Computed values

compound & functional & remark & result \\
\hline
the Σ29 (520)[001] symmetric tilt grain boundary in rock-salt TiN & r2SCAN & not checked against measurements & GB energy 1.987 J m-2; interfacial excess volume per unit area 0.76 angstrom \\
the Σ37 (610)[001] symmetric tilt grain boundary in bcc W & PBEsol & the same calculation in r2SCAN missed its lab check & GB energy 2.293 J m-2 \\
Σ17 (410)[001] symmetric tilt grain boundary in CsCl-type RhAl & r2SCAN & not checked against measurements & GB energy 1.532 J m-2; interfacial excess volume per unit area 0.43 angstrom \\
Σ59 (7-13)[11-2] symmetric tilt grain boundary in diamond-cubic C & PBEsol & not checked against measurements & GB energy 4.377 J m-2 \\